{"formula": "fcc Cu bicrystal with substitutional Pb at its Σ5 (310)[001] symmetric tilt boundary", "case": "GB coverage of one Pb atom per 0.20 nm², uniaxial strain along the GB normal at 0 K with no lateral strain, 40-site bicrystal supercell, shortest dimension 3.6 Å, 12 Å between GBs, zero strain at the solute-free bicrystal length, positive in tension", "xc": "RPBE", "remark": "not fully relaxed", "σn at ε = 24% [GPa]": 5.9, "σn at ε = 27% [GPa]": 5.9}